Simulation summary

compound	space group	system	functional	remark	surface formation energy [J/m^2]
tetragonal As2CrCuSr(100) surface	I-4m2, #119	6.0 Å thick film	DFT (r2SCAN)	-	1.08
orthorhombic CaLa3Pt2(110) surface	Pmc2_1, #26	4.3 Å thick film	DFT (PBEsol)	-	0.77
tetragonal GdPdSb2(101) surface	P4/nmm, #129	8.0 Å thick film	DFT (r2SCAN)	doubtful: it includes the strain energy of another functional's geometry	0.79
orthorhombic C2TcU(001) surface	Pnma, #62	11.0 Å thick film	MS-PBEl	doubtful: it includes the strain energy of another functional's geometry	2.71
rhombohedral CMo2(11-20) surface	R-3m, #166	8.9 Å thick film	DFT (LDA)	doubtful: it includes the strain energy of another functional's geometry	3.81
tetragonal As2FeRhSr(100) surface	I-4m2, #119	4.0 Å thick film	DFT (PBEsol)	-	1.18
tetragonal Al2Co3W(101) surface	P4/mmm, #123	5.3 Å thick film	DFT (r2SCAN)	doubtful: the cells may be in different spin or electronic states, so their differences needn't come from the stated change	3.08
hexagonal Al3PdSc3Si2(10-10) surface	P-62m, #189	17.1 Å thick film	r2SCAN+D3(BJ)	-	1.72
CuTa2O6	P-1	(001) surface, 5.9 Å film	MACE-MPA-0 (machine-learned potential)	not the ground state	1.15
tetragonal Ag2Pd5Sc(100) surface	I4/mmm, #139	8.0 Å thick film	MACE-MPA-0 (machine-learned potential)	-	1.33
orthorhombic AgCu6(100) surface	Immm, #71	6.6 Å thick film	DFT (PBEsol)	-	1.72
orthorhombic CuV5(010) surface	Cmmm, #65	6.0 Å thick film	hybrid DFT (HSE06)	doubtful: it includes the strain energy of another functional's geometry	3.30